{"compound": "monoclinic Cs2TiSe4", "space_group": "#12", "method": "r2SCAN+rVV10", "volume [Å^3/atom]": 36}
{"compound": "orthorhombic KTlBr4", "space_group": "#52", "method": "HSE", "volume [Å^3/atom]": 39}
{"compound": "orthorhombic Gd2Ni2In", "space_group": "#65", "method": "r²SCAN", "volume [Å^3/atom]": 21}
{"compound": "tetragonal NaTi2N3", "space_group": "#139", "method": "r²SCAN", "volume [Å^3/atom]": 12}